DFT results

| Compound | System | Theory | Remark | Result |
|---|---|---|---|---|
| decomposition of chemisorbed or physisorbed CH3CH to surface-bound CH2CH and H on Ni/Si-terminated NiSi(111) | - | RPBE//rev-vdW-DF2 | not checked against measurements | reaction energy E_rxn, non-interacting separate adsorbates -0.59 eV |
| CH3CHCH2(ads) → CH2CHCH2(ads) + H(ads) on the Ru(0001) surface | - | optB88-vdW//rev-vdW-DF2 | not checked against measurements | reaction energy E_rxn, non-interacting separate adsorbates -0.25 eV |
| reaction MoCp(CO)2* → Mo(CO)2* + (Cp)* on Mo(321) | - | RPBE//rev-vdW-DF2 | this method puts whole depositions too far uphill | reaction energy E_rxn, non-interacting separate adsorbates -0.62 eV |
| amorphous SiO2 with 4.1 OH per nm² | reaction Mo(cht)(CO)3 → Mo(cht)(CO)2* + CO (Mo(cht)(CO)3 = tricarbonyl(cycloheptatriene)molybdenum) at a full inhibitor layer of (dimethylamino)trimethylsilane (bound by SiMe3(NMe2) + H* → SiC3H9* + C2H7N; 2.8 per nm²), 1.45 nm² cell | r2SCAN+rVV10 | not checked against measurements; a spectator ligand has slipped on or left its metal; one patch of a glass that a learned potential made; the slab has a lower form | reaction energy before product desorption, relative to the separated reactants 2.18 eV |